Q: What does rev-vdW-DF2 give for the reaction Al(CH3)2(Cp)* → Al(CH3)(Cp)* + CH3* on Al/Cu-terminated θ-CuAl2(101)?
A: The d_TS(Al-C), breaking bond is 2.72 Å, the imaginary frequency of the transition state (magnitude, rigid slab) is 58 cm-1, the net QTAIM charge on the adsorbate in the transition state is -0.31 e and the ΔZPE‡ (forward) is -0.01 eV.